{"compound": "TiBH", "space_group": "R-3m", "method": "DFT-r2SCAN", "mean surface energy of the equilibrium shape [J/m²]": 1.85, "share of the equilibrium shape on its main form of face [%]": 47, "flatness of the equilibrium shape": 2.23, "elongation of the equilibrium shape": 1, "sphericity of the equilibrium shape": 0.81, "formation energy of a 5 nm particle [eV per atom]": -0.684}
{"compound": "Ca2ZnSi2O7", "space_group": "P-421m", "method": "DFT-r2SCAN", "mean surface energy of the equilibrium shape [J/m²]": 1.07, "share of the equilibrium shape on its main form of face [%]": 54, "flatness of the equilibrium shape": 1.45, "elongation of the equilibrium shape": 1, "sphericity of the equilibrium shape": 0.93, "formation energy of a 5 nm particle [eV per atom]": -2.887}
{"compound": "cubic barium metastannate", "method": "DFT-r2SCAN", "mean surface energy of the equilibrium shape [J/m²]": 1.33, "share of the equilibrium shape on its main form of face [%]": 41, "flatness of the equilibrium shape": 1, "elongation of the equilibrium shape": 1, "sphericity of the equilibrium shape": 0.96, "formation energy of a 5 nm particle [eV per atom]": -2.316}
{"compound": "Ra2WO5 (radium tungsten oxide)", "space_group": "Pnma, orthorhombic", "method": "DFT-r2SCAN", "mean surface energy of the equilibrium shape [J/m²]": 0.54, "share of the equilibrium shape on its main form of face [%]": 42, "flatness of the equilibrium shape": 1.18, "elongation of the equilibrium shape": 1.7, "sphericity of the equilibrium shape": 0.86, "formation energy of a 5 nm particle [eV per atom]": -2.784}